formula & space group & theory & formation energy referenced to the Cmmm phases of TaRu and NbRu [meV atom⁻¹] \\
\hline
Ta3NbRu4 & Imm2 & RPA@r²SCAN & -8.500 \\